Simulation summary

| Compound | Space group | Case | Functional | Surface energy σ [J/m²] |
|---|---|---|---|---|
| WGe2 | I4/mmm | (001) surface | r²SCAN | 1.67 |
| AlPt2La | P6_3/mmc | (10-13) surface | r²SCAN | 1.20 |